Simulation summary

According to DFT (r2SCAN), Nb3Au2 [I4/mmm, No. 139] (remark: without LO-TO splitting) has a top zone-centre optical mode of 248 cm-1.

At the r2SCAN + spin-orbit coupling level, TaS3 [P2_1/m, No. 11] (remark: The undoped crystal's own electrons and holes change the coefficient by 10 μV/K or more up to 10¹⁹ per cm³ at 300 K, up to 10²⁰ at 600 K and up to 10²⁰ at 900 K, and the second set's often at heavier doping and lower temperature too. Those values, of which some even have their sign reversed, hang on the gap, and on giving electrons and holes the same relaxation time. r2SCAN usually makes a gap too narrow. HSE06 gives these bands a gap of 0.49 eV) shows an intrinsic conductivity normalised by the scattering time τ along the axis of highest σ at 300 K of 0.20 ×10¹⁸ per Ω m s, an intrinsic conductivity normalised by the scattering time τ along the axis of highest σ at 600 K of 2.4 ×10¹⁸ per Ω m s, an intrinsic conductivity normalised by the scattering time τ along the axis of highest σ at 900 K of 6.5 ×10¹⁸ per Ω m s, a relaxation-time-normalized conductivity at 300 K (undoped, second-highest principal value) of 0.15 ×10¹⁸ per Ω m s, a relaxation-time-normalized conductivity at 600 K (undoped, second-highest principal value) of 1.6 ×10¹⁸ per Ω m s and a relaxation-time-normalized conductivity at 900 K (undoped, second-highest principal value) of 3.9 ×10¹⁸ per Ω m s.

According to DFT (r2SCAN), Dy3AlC [Pm-3m] (remark: without LO-TO splitting) has a top zone-centre optical mode of 273 cm-1.

According to r2SCAN + spin-orbit coupling, electrons in SiSeS [Ima2] has a S at carrier concentration 1e+18 cm⁻³ and T = 300 K of -502 μV K⁻¹, a S at carrier concentration 1e+19 cm⁻³ and T = 300 K of -305 μV K⁻¹, a S at carrier concentration 1e+20 cm⁻³ and T = 300 K of -126 μV K⁻¹ and a S at carrier concentration 1e+21 cm⁻³ and T = 300 K of -33 μV K⁻¹.